DFT results

Within SevenNet-0+D3(BJ) (machine-learned potential), a sheet of ScSb3SeTe5 (space group Cm) (1 layer) is found to have a formation energy of -0.34 eV per atom.
Within PET-OMAD-S (machine-learned potential), B$_\text{Ge}$ in α-Ge (1-in-54 replacement) is found to have a substitution energy of 0.70 eV.
A nanosheet of BiSbSeTe$_{2}$ (space group R3m, rhombohedral) (2 ML) was studied in HSE06@PBE (remark: doubtful), where its ionization potential equals 5.09 eV.
Within DFT-PBE, neutral V$_\text{Si}$ (site 2 of 4) in tantalum tungsten silicide TaW$_{3}$Si$_{8}$ (space group C2/m, monoclinic) (36 atoms/cell) is found to have an average displacement of first-nearest-neighbor atoms away from the defect site of 0.001 angstrom and a maximum displacement of a host atom from its unrelaxed position of 0.088 angstrom.
Within DFT-PBE, intermetallic Cs$_{2}$AgBi (space group Cmcm, orthorhombic) is found to have a mass density of 5.242 g/cm^3, a mean nearest-neighbour distance of 3.388 angstrom, a lattice constant a of 11.94 angstrom, a b-axis length of 8.647 angstrom, a c lattice constant of 7.152 angstrom and a mean nearest-neighbour (NN) distance of cesium for a coordination number of 15 of 4.322 angstrom.
Within DFT-PBEsol, neutral V$_\text{Ga}$ in CuPt-ordered In$_{0.5}$Ga$_{0.5}$Sb (28 atoms/cell) is found to have an average displacement of first-nearest-neighbor atoms away from the defect site of -0.346 angstrom and a maximum displacement of a host atom from its unrelaxed position of 0.643 angstrom.
Within PET-OMAD-S (machine-learned potential), intermetallic K$_{5}$Ca$_{2}$Bi$_{3}$ (space group I4/mmm, tetragonal) is found to have a bulk modulus of 16 GPa.
Within vdW-DF-cx, the (001) Ruddlesden-Popper Ba$_{2}$O$_{4}$Zr surface (6.7-Å-thick slab) is found to have an ionization potential of 3.16 eV.
the (11$\bar{2}$0) ordered AlP$_{0.5}$As$_{0.5}$ surface (space group R3m, rhombohedral) (3.9-Å-thick slab) was studied in HSE06@PBE, where its CBM depth below vacuum equals 3.39 eV.
Within r2SCAN+D3(BJ), the (110) surface of SnSSe (space group Imma) (10.6 Å film) is found to have an ionization potential of 6.05 eV.
intermetallic Fe$_{2}$CoNi (space group Pmmm, orthorhombic) was studied in DFT-PBEsol, where its magnetization M equals 1.77 μB/atom.
Within DFT-PBE, ordered In$_{0.6}$Al$_{0.4}$P (space group R3m, rhombohedral) is found to have a formation energy of -0.36 eV per atom.